Compound & Space group & System & Method & Remark & Result \\
\hline
NiSr$_{2}$O$_{3}$Cl & P4/nmm, no. 129 & - & PBEsol+DMFT & - & max. long-lived d moment (PM state) 0.931 μ_B; max. d-shell μ$_{inst}$ 1.450 μ_B; quasiparticle mass enhancement 2.867 \\
HgF & I4/mmm & at 1 GPa & vdW-DF-cx & without LO-TO splitting & highest optical phonon frequency at Γ 314 cm^-1 \\